First-principles data

Q: What does HSE06 on r2SCAN+rVV10 geometries give for an antiparallel bilayer of PtS2 on H-MoTe2 in AbA CbA stacking (sites lettered from the bottom, anions in capitals, strained to a common lattice) (remark: not checked against measurements)?
A: The calculated band gap is 1.1 eV.

Q: What does HSE06 on r2SCAN geometries give for an O atom (bonded to 2 In and 1 Ga at 1.94 to 2.22 Å) in amorphous In-Ga-Zn oxide (In:Ga:Zn = 2:1:1) (defect-free, quenched sample 6) (remark: such values missed their lab check; a learned potential made the glass)?
A: The quadrupole coupling C_Q of ¹⁷O is 2.94 MHz.

Q: What does HSE06 on r2SCAN+rVV10 geometries give for layered hexagonal (held flat) GaN with Lu on 8.33% of the cation sites (clamped to the wurtzite phase's (0001) plane at +2% biaxial strain, one quasi-random Ga44Lu4N48 cell) (remark: not checked against measurements)?
A: The highest filled level relative to the wurtzite film's (aligned at the anions) is 0.45 eV and the lowest empty level relative to the wurtzite film's (aligned at the anions) is 0.29 eV.

Q: What does CCSD(T)//ωB97X-D3(BJ) give for the gas-phase dissociation n-C5H12 → CH3CH2CHCH2CH3 + H (parent molecule: pentane) (remark: not checked against measurements)?
A: The bond dissociation energy at 0 K is 4.19 eV.

Q: What does harmonic transition-state theory on optB88-vdW//rev-vdW-DF2 give for the surface reaction CH$_2$NH$_2$* → CHNH$_2$* + H* on the Si-terminated IrSi(011) surface (axes b < a < c) (remark: the same calculation in rev-vdW-DF2 missed its lab check on barriers)?
A: The log10 of the forward rate constant in s⁻¹ (200 °C) is 7.3, the log10 of the forward rate constant in s⁻¹ (300 °C) is 8.4, the log10 of the forward rate constant in s⁻¹ (400 °C) is 9.2 and the log10 of the backward rate constant in s⁻¹ (300 °C, per site at unit coverages) is 10.7.

Q: What does DFT (r2SCAN) give for wurtzite Al0.75Sc0.25N with Zn on 4.17% of the cation sites and Hf on 4.17% of the cation sites (stress-free, one quasi-random Al32Sc12Hf2Zn2N48 cell) (remark: the same calculation in r2SCAN+rVV10 missed its lab check)?
A: The optical permittivity perpendicular to c is 4.97 and the optical permittivity along c is 5.21.

Task: estimate the PBEsol + Boltzmann transport with a constant mean free path result for La$_2$TeI$_2$ (R-3m, #166) (DFT-r2SCAN optimised crystal structure) (remark: not checked against measurements; without dispersion, so weakly bound layers or chains may lie too far apart).
Answer: transverse orbital magnetoresistance Δρ/ρ (averaged over three axes, with field times mean free path at 100 T nm) 2.5 %, transverse orbital magnetoresistance Δρ/ρ (averaged over three axes, with field times mean free path at 1000 T nm) 88 %, longitudinal orbital magnetoresistance Δρ/ρ (averaged over three axes, with field times mean free path at 100 T nm) 3.8 % and longitudinal orbital magnetoresistance Δρ/ρ (averaged over three axes, with field times mean free path at 1000 T nm) 94 %

Q: What does HSE06 on r2SCAN geometries give for an O atom (bonded to 3 In and 1 Ga; 2.59 Å from the defect) at interstitial H (charge -1; as H on metal; nearest metals In at 1.9 Å, Ga at 2.4 Å, In at 2.6 Å, Ga at 2.9 Å and In at 3.0 Å) in amorphous oxide of In and Ga in the atomic ratio 2:1 (remark: such values missed their lab check; a learned potential made the glass; usually not the lowest form at this charge)?
A: The quadrupole coupling C_Q of ¹⁷O is -3.84 MHz.

Q: What does optB88-vdW//r2SCAN+rVV10 give for the reaction imidazole → C3H3N2* + H* (by C-H scission) on clean Cu(111) (in-plane cell area 0.88 nm²) (remark: r2SCAN+rVV10 missed its lab check on barriers)?
A: The activation barrier (from the adsorbed state) is 1.29 eV and the transition-state energy (relative to the separated reactants) is 0.42 eV.

Task: estimate the ωB97M(2)//PBE0-D3(BJ) result for gaseous Mn(EtCp)2 (remark: a ground state's spin is unsure).
Answer: energy of the sextet relative to the doublet 118.3 kJ/mol

Task: estimate the HSE06 + Boltzmann transport with a constant mean free path result for FeSi-type PtGa (DFT-r2SCAN optimised crystal structure) (remark: the same calculation in r2SCAN missed its lab check).
Answer: apparent carrier density from the size of the mean Hall coefficient at 295 K 0.474 ×10²² cm⁻³ and Hall mobility at 295 K per nm of mean free path 4.92 cm²/(V s)

Q: What does rev-vdW-DF2 give for the (211) surface of NbAl3 (I4/mmm) (outer planes as cut: Al/Al/Nb/Al at depths of 0.0/0.4/0.8/1.3 Å, axes: 3.8 × 3.8 × 8.6 Å) (remark: not checked against measurements)?
A: The work function is 4.6 eV.

Q: What does HSE06 on r2SCAN geometries give for an O atom (bonded to 3 In and 1 Zn at 2.07 to 2.22 Å) in amorphous phase of In-Ga-Zn-O with 5:1:3 cation stoichiometry (defect-free, melt-quenched sample 4) (remark: such values missed their lab check; a learned potential made the glass)?
A: The quadrupole coupling C_Q of ¹⁷O is -2.39 MHz.

Q: What does LAK on r2SCAN geometries give for an O atom (bonded to 3 In and 1 Zn at 1.98 to 2.23 Å) in amorphous In-Ga-Zn oxide (In:Ga:Zn = 3:1:2) (defect-free, quenched sample 1) (remark: such values missed their lab check; a learned potential made the glass)?
A: The quadrupole coupling C_Q of ¹⁷O is 2.10 MHz.

Q: What does CCSD(T)//ωB97X-D3(BJ) give for the gas-phase dissociative ionization e⁻ + MoO2MeCl → MoO2Me + Cl⁺ + 2 e⁻ (remark: not checked against measurements; some of this molecule's thresholds have a large triples correction)?
A: The thermochemical threshold energy at 0 K is 17.45 eV.

Task: estimate the r2SCAN-D4//ωB97X-D3(BJ) result for the reaction SiF(NH$_3$)(g) + e⁻ → Si(NH$_3$)(g) + F⁻(g) (remark: not checked against measurements).
Answer: thermochemical threshold energy at 0 K 2.55 eV

Task: estimate the DFT (r2SCAN) result for a Ga atom (bonded to 4 O; 3.29 Å from the defect) at an O vacancy (charge 0; the missing O was bonded to 2 In, 1 Ga and 1 Zn; nearest metals In at 1.8 Å, Zn at 1.9 Å, Ga at 2.2 Å, In at 2.7 Å and Zn at 3.2 Å) in amorphous-phase InGaZnO$_4$ (remark: such values missed their lab check; a learned potential made the glass).
Answer: quadrupole coupling C_Q of ⁷¹Ga 21.0 MHz and field-gradient asymmetry η 0.26

Task: estimate the RPBE//rev-vdW-DF2 result for the reaction CH3CHC* → CH2CHC* + H* on Co(0001) (remark: not checked against measurements).
Answer: reaction energy (each species adsorbed separately) 0.33 eV

Task: estimate the DFT-PBEsol result for the band of the Al-O stretch of OH bonded to two Al and Hf (mixed with the motion of the slab's own bonds; Hf-O stretch of OH bonded to Hf; one mode per cell) at the reacting site after the step O-HfCl3* + H2O → O-HfCl2(OH)* + HCl (earlier: HfCl4 binds at O-H and loses Cl as HCl) on hydroxylated α-Al$_2$O$_3$(0001) surface with 15.3 bridging OH groups per nm² (1.4 nm² per periodic cell) (remark: not checked against measurements; the product may have lower forms; less sure, as it couples to atoms that were held).
Answer: infrared intensity (per cell, field normal to the surface) 5.3 km/mol

Task: estimate the DFT (r2SCAN) result for an O atom (neighbours Ga at 1.90 Å (which has 5 O), Ga at 1.91 Å (4 O), Ga at 1.92 Å (3 O); 3.11 Å from the defect) at an O vacancy (charge +1; the missing O was bonded to 3 Ga; nearest metals Ga at 1.7 Å, Ga at 2.7 Å, Ga at 2.7 Å, Ga at 3.2 Å and Ga at 3.3 Å) in amorphous oxide of In and Ga in the atomic ratio 1:5 (remark: a learned potential made the glass; this form is never the stable one in HSE06).
Answer: net s spin on the atom (in its PAW sphere) 0.006 electrons and net p spin on the atom (in its PAW sphere) 0.041 electrons

Task: estimate the ωB97M-V//ωB97X-D3(BJ) result for gaseous MoO(acac)2 (name: bis(acetylacetonato)oxomolybdenum).
Answer: ground-state spin multiplicity 1

Q: What does DFT (r2SCAN) give for interstitial Sb in amorphous Si$_3$N$_4$ (net charge 0, mean of per-cell minimum-energy sites) (remark: a learned potential made the glass; the guest binds to a flaw of the glass in some cells)?
A: The Bader charge of Sb is 0.62 e and the net spin moment is 1 μB.

Task: estimate the RPBE on rescaled r2SCAN geometries result for a freestanding 0.48 nm (111) film of Ta (Im-3m, #229) (5 ML thick) (remark: this method missed its lab check on elements' work functions).
Answer: work function 3.55 eV

Q: What does B2GP-PLYP-D3(BJ)//ωB97X-D3(BJ) give for the Os + OH dissociation channel of the isolated Os(OH) molecule (remark: not checked against measurements; includes a large, rough spin-orbit shift)?
A: The bond dissociation energy at 0 K is 3.63 eV.